HSE12 run on Ba₂Se₃(010) slab (space group Cmc2₁), 13.2 Å thick layer finished: ionization potential = 4.8 eV
GGA-PBEsol run on MgScZr₂ (space group P4mm) finished: volume = 22 Å³/atom
PET-OMat-S (machine-learned potential) run on RbAlPH (space group P6₃mc) finished: shear modulus (Hill average) = 23.32 GPa, Young's modulus (Hill average) = 57.32 GPa, elastic constant C11 = 80.02 GPa, elastic constant C12 = 28.93 GPa, elastic constant C13 = 14.84 GPa, elastic constant C33 = 51.52 GPa
GGA-PBEsol run on YNi₂Ga (space group R3̄m) finished: elastic constant C13 = 60.41 GPa, elastic constant C33 = 121.8 GPa, elastic constant C44 = 32.65 GPa, Poisson's ratio (Hill average) = 0.306, longitudinal speed of sound in a polycrystal = 4.789 km/s, transverse speed of sound in a polycrystal = 2.531 km/s
GW (G₀W₀@HSE06) run on MgZrTiO₅ (space group Cmc2₁), antimony atom occupying a titanium lattice site, 1 of 6 replaced finished: theoretical widest gap near the Fermi level = 3.161 eV, theoretical gap between filled and empty levels = 2.007 eV
HSE run on K₃ZrTa₂O₉ (space group P3̄m1), neutral potassium vacancy defect (site 1 of 2), 45-atom simulation cell finished: density of states within about 0.4 eV of the Fermi level = 0.377 states/eV per atom
HSE run on KZnP (space group P-6m2), (11-20) surface, 8.1 Å film finished: theoretical smallest direct gap = 1.812 eV
r²SCAN run on AgCu₂GaS₄(010) slab (space group Pmn2₁), 12.7 Å thick layer finished: density of states within about 0.2 eV of the Fermi level = 0.739 states/eV per atom
SOGGA run on CaCu₂SiSe₄ (space group I222) finished: volume = 21 Å³/atom
r²SCAN run on ZrPt₇Ge₂(100) slab (space group I4/mmm), 4.0 Å thick layer finished: surface energy = 1.9 J/m2
GGA-PBEsol run on Pt₄Sn(110) slab (space group I4/m), 8.9 Å thick layer finished: density of states within about 0.2 eV of the Fermi level = 0.865 states/eV per atom
HISS+SOC run on HfZr2PdNiCuAl3 (space group Pm) (remark: doubtful: it includes the strain energy of another functional's geometry) finished: energy of mixing from Zr3PdNiCuAl3 and Hf3PdNiCuAl3 in the P-6 structure = -1.436 meV/atom